First-principles data

r2SCAN predicts that ordered Ag₅PS₄I₁.₅Cl₀.₅ (Cm) has a ΔE_f of -0.33 eV atom⁻¹.